crystal	space group	theory	result
EuYSi2O7	C2, no. 5	r2SCAN	Si 3p orbital occupancy per atom 0.9; barycentre of the filled part of the Si 3p band referenced to the valence band edge Ev -4.16 eV; O 2p orbital occupancy per atom 5.0; barycentre of the filled part of the O 2p band referenced to the valence band edge Ev -2.49 eV
MgPdZn2	I4/mmm, no. 139	r2SCAN	Pd 4d orbital occupancy per atom 9.6; palladium 4d band centre (filled states only, Fermi level at zero) -3.51 eV; Zn 3d orbital occupancy per atom 10; zinc 3d band centre (filled states only, Fermi level at zero) -7.68 eV